{"formula": "tetragonal MoSi2 (molybdenum disilicide)", "sg": "#139", "case": "freestanding 3.13-nm-thick (001)-oriented thin film, 24-atomic-layer slab, Si-terminated on both sides, unrelaxed spacing of 1.29 Å to the subsurface Mo layer, T = 300 K, transport along [010], projected onto atomic spheres", "xc": "r2SCAN", "percentage of ballistic conductance due to states more than 75% localized within 5 Å of the surface [%]": 38}
{"formula": "hexagonal Os (osmium)", "sg": "#194", "case": "freestanding 4.1-nm-thick (0001)-oriented thin film, thickness 19 ML, temperature 300 K, current direction [11-20], resolved by atomic-sphere weights", "xc": "r2SCAN", "remark": "a lower magnetic state may have been missed", "percentage of ballistic conductance due to states more than 75% localized within 5 Å of the surface [%]": 6}